Q: What does r2SCAN give for cubic AlMn3 [No. 221]?
A: The net magnetic moment μ is 0.00 Bohr magnetons per atom.

Task: estimate the r2SCAN+rVV10 result for rhombohedral AlCrFO4 [No. 160].
Answer: heat of formation -2.43 eV atom⁻¹

Task: estimate the r2SCAN+U+rVV10 result for rhombohedral F4MnPd [No. 148].
Answer: net moment per magnetic atom from an unconstrained noncollinear calculation 1.17 Bohr magnetons

Task: estimate the r2SCAN+U result for Ni3IrO5 [Pmn21].
Answer: crystallographic density Dx 8.52 g/cm³, energy above the lowest-energy combination of other phases 54 meV/atom and DOS at EF 0.16 per eV per atom